Computed values

PET-MAD-S 1.6 (machine-learned potential) predicts that ordered CdS₀.₆Te₀.₄ in R3m has a VRH shear modulus G of 15.52 GPa, a VRH-averaged elastic modulus E of 42.09 GPa, a single-crystal elastic constant C11 of 73.94 GPa, a single-crystal elastic constant C12 of 37.57 GPa, a single-crystal elastic constant C13 of 33.51 GPa and a single-crystal elastic constant C33 of 80.26 GPa.
GAM predicts that chalcopyrite AgAlSe₂ has a VRH shear modulus G of 17.85 GPa, a VRH-averaged elastic modulus E of 47.03 GPa, a single-crystal elastic constant C11 of 61.24 GPa, a single-crystal elastic constant C12 of 33.45 GPa, a single-crystal elastic constant C13 of 35.87 GPa and a single-crystal elastic constant C33 of 54.15 GPa.
PET-MAD-S 1.6 (machine-learned potential) predicts that Rb₂Ag₂CdHgSe₄ in C222 has a VRH shear modulus G of 10.35 GPa, a VRH-averaged elastic modulus E of 27.35 GPa, a Γ-point frequency of the computational cell's topmost phonon branch of 162.7 1/cm, a ΔH_mix relative to RbAgHgSe₂ (I4̄m2) and RbAgCdSe₂ (I4̄m2) of 0.927 meV/atom, a ν (Hill average) of 0.321 and a longitudinal wave velocity of the polycrystalline aggregate of 2.540 km s⁻¹.
PET-MAD-S 1.6 (machine-learned potential) predicts that Ga₂AlN₂P in Imm2 has a VRH shear modulus G of 81.83 GPa, a VRH-averaged elastic modulus E of 205.8 GPa, a ν (Hill average) of 0.257, a Vickers hardness predicted by an empirical model of 12.36 GPa, a longitudinal wave velocity of the polycrystalline aggregate of 7.411 km s⁻¹ and a transverse acoustic velocity v_T in polycrystalline form of 4.236 km s⁻¹.
PET-MAD-S 1.6 (machine-learned potential) predicts that Al₄NPAs₂ in I4̄2m has a VRH shear modulus G of 55.73 GPa, a VRH-averaged elastic modulus E of 140.1 GPa, a single-crystal elastic constant C11 of 146.1 GPa, a single-crystal elastic constant C12 of 68.90 GPa, a single-crystal elastic constant C13 of 71.85 GPa and a single-crystal elastic constant C33 of 145.6 GPa.
MACE-MPA-0+D3(BJ) (machine-learned potential) gives AlInSe2 in Cm a VRH shear modulus G of 15.45 GPa, a VRH-averaged elastic modulus E of 38.30 GPa, a ΔH_mix relative to InSe (R3m) and AlSe (R3m) of 1.963 meV/atom and a ν (Hill average) of 0.240.
rVV10 gives LiScI4 in C2/m a VRH shear modulus G of 9.80 GPa, a VRH-averaged elastic modulus E of 24.88 GPa and a ν (Hill average) of 0.270.
PBEsol predicts that K2LaO6At in Fm-3m has a VRH shear modulus G of 52.52 GPa, a VRH-averaged elastic modulus E of 135.1 GPa, a single-crystal elastic constant C11 of 228.2 GPa, a single-crystal elastic constant C12 of 44.02 GPa and a single-crystal elastic constant C44 of 35.40 GPa.